Calculated properties

r2SCAN+rVV10 run on F-covered Ru(101̄0) (4.4 F atoms per nm² on the terrace), etch step *RuO + *F → RuOF(g) (the Ru is an adatom, and takes F from the terrace), 0.92 nm² cell (remark: not checked against measurements; r2SCAN+rVV10's magnetism here may be an artefact) finished: surface reaction energy before product desorption = -0.03 eV, reaction energy with the product kept adsorbed in its lowest-energy geometry found = -0.58 eV
RPBE//rev-vdW-DF2 run on dissociation of adsorbed Ni(CH₂CHCH) into adsorbed Ni and adsorbed CH₂CHCH on the Al-terminated NiAl(100) surface (remark: this method puts whole depositions too far uphill) finished: reaction energy relative to isolated adsorbed species, without coadsorbate interactions = -0.01 eV
r2SCAN+rVV10//rev-vdW-DF2 run on reaction Zr(CH3CH(CH2)CH3)Cp2Cl* → ZrCp2Cl* + CH3CH(CH2)CH3* on Al-terminated D023-ZrAl3(110) (remark: this method puts whole depositions too far uphill) finished: reaction energy relative to isolated adsorbed species, without coadsorbate interactions = -0.68 eV
rev-vdW-DF2 run on reaction Si3H8* + F* → SiH3SiH2SiH2* + HF* on Si-terminated IrSi(011) (axes b < a < c) precovered with 5.1 F per nm², 1.57 nm² cell (remark: not checked against measurements; an adsorbed state may be short-lived; it may split as it lands; the surface itself rearranges; the layer rearranges into a higher form than its reference, and a lower one may exist) finished: reaction energy relative to isolated adsorbed species, without coadsorbate interactions = -1.00 eV
HSE06-D3(BJ)//r2SCAN+rVV10 run on otherwise clean InN(10-10), reaction Cl* + H* → HCl(g) (recombinative desorption) at two bonded surface atoms (In-Cl and N-H), 1.61 nm² cell (remark: not checked against measurements) finished: reaction energy to the separated products = 3.40 eV, ΔE_rxn (adsorbed products, before desorption) = 2.91 eV, energy required to desorb the gaseous product = 0.48 eV
r2SCAN+rVV10//rev-vdW-DF2 run on AlH₃I_ads + Cu_ads → AlH₂I_ads + CuH_ads on the θ-CuAl₂(101) surface terminated by both Al and Cu (remark: this method puts whole depositions too far uphill) finished: reaction energy relative to isolated adsorbed species, without coadsorbate interactions = -0.12 eV
RPBE//rev-vdW-DF2 run on the reaction CH* → C* + H* on Sc/Si-terminated ScSi(010) (axes c < a < b) (remark: not checked against measurements) finished: reaction energy relative to isolated adsorbed species, without coadsorbate interactions = 0.70 eV
rev-vdW-DF2 on r2SCAN+rVV10 geometries run on amorphous InGaZnO4, reaction Ga-O + HBr → Ga-Br + H-O of one molecule with one Ga-O bond, at one 1.84 Å bond picked as typical, with the attacked Ga bonded to 4 O, and the leaving O to 2 Ga and 1 Zn at angles of 115° and 122° to the bond (remark: the same calculation in r2SCAN+rVV10 missed its lab check on reaction energies; a learned potential made the glass; other bonds change too; the search is unsure in glasses with a metal; the molecule splits at another bond first; the attacked bond doesn't fully break) finished: ΔEr with respect to the isolated gas molecule and the empty glass host (exothermic if < 0) = 1.85 eV
optB88-vdW//rev-vdW-DF2 run on surface dissociation step H₂(ad) → 2 H(ad) on iridium(111) with a pre-existing iodine coverage of 5.8 atoms per nm², 1.03 nm² cell (remark: not checked against measurements; an adsorbed state may be short-lived; only a state on top of the layer, and a chemisorbed one may have been missed) finished: reaction energy relative to isolated adsorbed species, without coadsorbate interactions = -0.77 eV
HSE06-D3(BJ)//r2SCAN+rVV10 with a ωB97M-V cluster correction run on β-Si₃N₄(0001) with surface group densities of 6.0 nm⁻² for NH₂ and 6.0 nm⁻² for NH, etch step (*N)2(*NH)GeF + HCl(g) → (*N)2GeClF···*NH2 (HCl adding across the Ge-N back bond (to *NH); Ge in place of the reacting Si atom), 1.50 nm² cell (remark: not checked against measurements) finished: product energy minus the sum of the isolated reactant energies = -0.03 eV
r2SCAN on r2SCAN+rVV10 geometries run on ZrO₂ in non-crystalline form, reaction Zr-O + CH3OH → Zr-OCH3 + H-O of one molecule with one Zr-O bond, at one 2.38 Å bond picked as typical, with the attacked Zr bonded to 6 O, and the leaving O to 4 Zr at angles of 86°, 92° and 92° to the bond (remark: the same calculation in r2SCAN+rVV10 missed its lab check on reaction energies; a learned potential made the glass; other bonds change too; the search is unsure in glasses with a metal; the molecule splits at another bond first) finished: ΔEr with respect to the isolated gas molecule and the empty glass host (exothermic if < 0) = 2.71 eV
rev-vdW-DF2 run on surface reaction NH₂(a) → NH(a) + H(a) on Mo(321) at a pre-existing NH coverage of 14.4 nm⁻², 1.11 nm² cell (remark: not checked against measurements; the search may have missed a lower arrangement of the layer) finished: reaction energy relative to isolated adsorbed species, without coadsorbate interactions = 0.10 eV
r2SCAN+rVV10//rev-vdW-DF2 run on reaction Ru(EtCp)* → Ru(cyclo[C(CH2CH2)CHCHCHCH])* + H* on Al/Ru-terminated RuAl(110) (remark: this method puts whole depositions too far uphill; the slab's lower magnetic state isn't used) finished: reaction energy relative to isolated adsorbed species, without coadsorbate interactions = -0.17 eV
r2SCAN+rVV10//rev-vdW-DF2 run on reaction CH3C(CH2)CH2* → tmm* + H* on Al-terminated Ni2Al3(10-11), tmm: trimethylenemethane (remark: not checked against measurements) finished: reaction energy relative to isolated adsorbed species, without coadsorbate interactions = -0.67 eV
HSE06-D3(BJ)//r2SCAN+rVV10 run on α-AlF₃ (011̄2) surface with one additional AlF₃ unit on it, ligand transfer F* + SiI(CH3)3 → I* + SiF(CH3)3, which hands I to the added Al atom (originally bonded to 5 F), 1.92 nm² cell (remark: not checked against measurements; the product has a lower form) finished: reaction energy ΔE = E(separated products) − E(separated reactants) = 0.81 eV, E_des(product) = 1.47 eV
r2SCAN+rVV10 run on a-SiC:H with 42 at.% H (modeled as Si₄₀C₄₄H₆₀), reaction Si-C + HCl → Si-Cl + H-C of one molecule with one Si-C bond, at one 1.89 Å bond picked for a low product, with the attacked Si bonded to 4 C, and the leaving C to 1 H and 3 Si at angles of 84°, 113° and 116° to the bond (remark: this method missed its lab check on reaction energies; the glass is a bond-switching model) finished: ΔEr with respect to the isolated gas molecule and the empty glass host (exothermic if < 0) = -1.66 eV
r2SCAN+rVV10//rev-vdW-DF2 run on the reaction Hf(N(CH3)2)2* + H* → Hf(N(CH3)2)* + HN(CH3)2* on Hf/N-terminated HfN(100) (remark: this method puts whole depositions too far uphill) finished: reaction energy relative to isolated adsorbed species, without coadsorbate interactions = 1.95 eV
r2SCAN+rVV10//rev-vdW-DF2 run on splitting of surface-bound ZnF into adsorbed zinc and fluorine atoms on Pt(111) (remark: this method puts whole depositions too far uphill) finished: reaction energy relative to isolated adsorbed species, without coadsorbate interactions = 1.20 eV
r2SCAN+rVV10 run on bare Rh(111) facet, reaction Me* → CH2* + H* (ligand's decomposition on a metal; following CH4 → Me* + H), 0.99 nm² cell (remark: not checked against measurements; r2SCAN+rVV10's magnetism here may be an artefact; the initial surface has a lower form) finished: E_rxn = -0.28 eV
RPBE//rev-vdW-DF2 run on elementary step H₂O* + I* → HI* + OH* on Co/Si-terminated CoSi₂(110) (remark: not checked against measurements) finished: reaction energy relative to isolated adsorbed species, without coadsorbate interactions = 0.51 eV
r2SCAN+rVV10 run on amorphous SiO2 of ordinary density, built by bond switching, reaction Si-O + HBr → Si-Br + H-O of one molecule with one Si-O bond, at one 1.61 Å bond picked as typical, with the attacked Si bonded to 4 O, and the leaving O to 2 Si at an angle of 146° to the bond (remark: this method missed its lab check on reaction energies; the glass is a bond-switching model; the attacked bond doesn't fully break) finished: ΔEr with respect to the isolated gas molecule and the empty glass host (exothermic if < 0) = 1.47 eV
HSE06-D3(BJ)//r2SCAN+rVV10 with a ωB97M-V cluster correction run on F-terminated Si₀.₅Ge₀.₅(100)-(2×1) with one F per dimer atom, etch step (*Si)GeF3 + HF(g) → *SiH + GeF4(g) (HF breaking the last Ge-Si back bond; once the site has reacted with 2 F2), at the Ge that starts bonded to F at 1.70, F at 1.76, F at 1.76, F at 2.27 and Si at 2.37 Å, whose 2.37 Å bond breaks, 1.22 nm² cell (remark: not checked against measurements; may include the relief of strain in an etched pit; one random arrangement of the alloy; other bonds change too) finished: reaction energy ΔEr (free reactants → free products) = 0.16 eV, energy of the adsorbed products relative to the separated reactants = -0.31 eV, E_des of the gaseous product = 0.48 eV
RPBE//rev-vdW-DF2 run on surface reaction SiBr₂CH₃_ads → SiBrCH₃_ads + Br_ads on tetragonal MoSi₂(110) terminated by both Mo and Si atoms (remark: not checked against measurements) finished: reaction energy relative to isolated adsorbed species, without coadsorbate interactions = 0.06 eV
RPBE//r2SCAN+rVV10 run on GaAs(110) with OH singly bound to each top Ga and H singly bound to each top As, etch step *Ga + *AsH + HF(g) + NH3(g) → *Ga-F + *AsH-H + NH3(g) (HF splitting its H-F bond over Ga and AsH, with NH3 as the proton's relay), 1.35 nm² cell (remark: not checked against measurements; an adsorbed atom ends beneath the surface; the surface is metastable, as it has a lower form) finished: most favorable ΔEr among the sites examined, with reactants and products both at infinite separation = 0.24 eV